DFT results

1. Sr6YSc(BO3)6 (R-3): DFT-r2SCAN ρ 4.19 g/cm³, formation energy with respect to competing phases -9 meV per atom, cohesive energy (E$_{coh}$) 6.54 eV atom⁻¹
2. VBO$_{4}$ (I-4, #82): G0W0 from r2SCAN, with spin-orbit coupling where it matters, at 300 K hole DOS effective mass (G0W0) 7.57 m0
3. (010)-oriented Nb$_{2}$VC$_{2}$ surface (C2/m, #12): DFT-r2SCAN vacuum work function 4.14 eV
4. antiperovskite Nd$_{3}$InN: phonons alone in r2SCAN, at 300 K electron λ$_{mfp}$ (300 K, r2SCAN, any SOC correction applied) 8.7 nm, phonon-limited electrical resistivity at 300 K 31.17 μΩ cm
5. Ag$_{2}$Nb$_{4}$O$_{11}$ (Cc, #9): DFT-r2SCAN shear modulus 38 GPa, Young's modulus of elasticity 106 GPa
6. cristobalite-like GeSe2 (I-42d): r2SCAN+rVV10 ρ 4.73 g/cm³, formation energy with respect to competing phases -34 meV per atom, cohesive energy (E$_{coh}$) 3.46 eV atom⁻¹ [observed: GeSe2 (amorphous): density = 4.22 g/cm³; GeSe2 (phase not stated): cohesive energy = 3.14 eV per atom (heats of formation)]
7. (010)-oriented Cr$_{4}$AlB$_{6}$ MAB phase surface: DFT-r2SCAN vacuum work function 3.96 eV
8. Zn2TaN3 (Cmc21): r2SCAN's bands fitted to HSE06's (with spin-orbit coupling) HSE06+SOC band gap of the bands used 3.48 eV